Computed values

Formula  Symmetry  Case  Method  Remark  Result
diamond (C)  -  substitutional Cu atom (Cu_C), neutral charge state, spin moment 3 μB, defect density 1×10²⁰ cm⁻³  PBEsol (partly with r²SCAN force constants) + T-matrix and Boltzmann transport  the same calculation in r2SCAN missed its lab check; leaves out scattering by the defect's spin or reorientation; from a small supercell, whose images affect the defect strongly  lattice thermal conductivity at 300 K with defect scattering from the mass difference only 643 W m-1 K-1; LTC at 300 K with the defect modelled solely by changes in interatomic force constants 897 W m-1 K-1
zinc-blende Ge0.5Si0.5  -  Bi at the Ge position (Bi_Ge), ordered approximant, net defect charge +1 e, 1×10²⁶ defects/m³, e-ph scattering omitted  r²SCAN + T-matrix and Boltzmann transport  this method missed its lab check on dopants that give free carriers; the real, disordered material conducts heat much less well  lattice thermal conductivity at 300 K with defect scattering from the mass difference only 44.0 W m-1 K-1; LTC at 300 K with the defect modelled solely by changes in interatomic force constants 101 W m-1 K-1
4H-SiC  P63mc, no. 186  Ru at the Si position (Ru_Si), 4H phase, 1×10^20 cm^-3 neutral defects on hexagonal Si sites, average over crystal directions  PBEsol (partly with r²SCAN force constants) + T-matrix and Boltzmann transport  the same calculation in r2SCAN missed its lab check; from a small supercell, whose images affect the defect strongly  lattice thermal conductivity at 300 K with defect scattering from the mass difference only 175 W m-1 K-1; LTC at 300 K with the defect modelled solely by changes in interatomic force constants 287 W m-1 K-1
bixbyite In2O3  Ia-3  Sr on In's site, S6-symmetric In site, charge -1, no free-carrier scattering, 1e20 defects/cm³  HSE06 (partly with r²SCAN force constants) + T-matrix and Boltzmann transport  the same calculation in r2SCAN missed its lab check on dopants that give free carriers  lattice thermal conductivity at 300 K with defect scattering from the mass difference only 12.7 W m-1 K-1
α-BeO  -  Zn at the Be position (Zn_Be), q = -2, defect density 1×10²⁰ cm⁻³, without phonon-carrier scattering  PBEsol (partly with r²SCAN force constants) + T-matrix and Boltzmann transport  the same calculation in r2SCAN missed its lab check on dopants that give free carriers; the defect's scattering is probably a little low  in-plane (⊥ c) lattice thermal conductivity at 300 K 106 W m-1 K-1; c-axis lattice thermal conductivity κL at 300 K 112 W m-1 K-1
GaAs  -  Ni at an interstitial site (Ni_i), neutral charge state  r²SCAN + T-matrix and Boltzmann transport  this method missed its lab check  lattice thermal conductivity at 300 K for a defect concentration of 1 × 10¹⁷ cm⁻³ 42.5 W m-1 K-1; κL at 300 K with 1 × 10¹⁸ defects/cm³ 42.0 W m-1 K-1; phonon contribution to the thermal conductivity at 300 K with 1 × 10¹⁹ defects per cm³ 38.1 W m-1 K-1; lattice thermal conductivity κL (300 K, 1e20 defects/cm³) 24.8 W m-1 K-1; κ_lat(300 K) at a defect concentration of 1×10²¹ cm⁻³ 11.4 W m-1 K-1
β-Si3N4  -  Ti at the Si position (Ti_Si), uncharged defects at 1E20/cm3, mean over crystal directions  PBEsol (partly with r²SCAN force constants) + T-matrix and Boltzmann transport  the same calculation in r2SCAN missed its lab check; this method makes the pure crystal's conductivity far too high  κph at 300 K for a 20 nm phonon-boundary scattering length 17.8 W m-1 K-1; κph at 300 K for a 100 nm phonon-boundary scattering length 34.7 W m-1 K-1; κph at 300 K for a 1000 nm phonon-boundary scattering length 60.4 W m-1 K-1
zinc-blende AlAs  F-43m  interstitial O, charge -2, no free-carrier scattering, 1e20 defects/cm³  PBEsol (partly with r²SCAN force constants) + T-matrix and Boltzmann transport  the same calculation in r2SCAN missed its lab check on dopants that give free carriers; the defect's scattering is probably a little low  LTC at 300 K with the defect modelled as massless and altering only the interatomic force constants 29.5 W m-1 K-1